DFT results

r²SCAN run on La3YSe6 (space group R-3, #148) finished: magnetic moment per atom = 0.0 μ_B/atom
r²SCAN run on TiTaCo3Ga (space group P3m1, #156) finished: magnetic moment per atom = 0.5 μ_B/atom
r²SCAN run on Gd8RuTa7O32 (space group C2) (remark: the magnetic order is undecided) finished: magnetic moment per atom = 0.1 μ_B/atom
r²SCAN run on Sc2InB3 (space group R-3m, #166) finished: magnetic moment per atom = 0.0 μ_B/atom
r²SCAN run on Sc2AsS (space group R-3m, #166) finished: magnetic moment per atom = 0.0 μ_B/atom
r²SCAN run on K2CdThS4 (space group P2/m) finished: magnetic moment per atom = 0.0 μ_B/atom
r2SCAN+rVV10 run on KSnP (space group P63mc, #186) finished: magnetic moment per atom = 0.0 μ_B/atom
r2SCAN+rVV10 run on Si2C2O3F6 (space group P321) finished: magnetic moment per atom = 0.0 μ_B/atom
r2SCAN+rVV10 run on CsMg4P3 (space group P4/mmm) finished: magnetic moment per atom = 0.0 μ_B/atom
r2SCAN+rVV10 run on KGaSe2 (space group I-4m2, #119) finished: magnetic moment per atom = 0.0 μ_B/atom
r²SCAN run on SrFeO4 (space group Pnma) finished: magnetic moment per atom = 0.0 μ_B/atom
r²SCAN run on Sc2TeS2 (space group Immm) finished: magnetic moment per atom = 0.0 μ_B/atom
r2SCAN+rVV10 run on RbV3O8 (space group P21/m, #11) finished: magnetic moment per atom = 0.0 μ_B/atom
r²SCAN run on Ba2ZrSe2S2 (space group Pbam, #55) finished: magnetic moment per atom = 0.0 μ_B/atom
r²SCAN run on IrPd12Cu7Au12 (space group Pm-3m, #221) finished: magnetic moment per atom = 0.0 μ_B/atom
r²SCAN run on U3Zr2C5 (space group C2/m, #12) finished: magnetic moment per atom = 0.0 μ_B/atom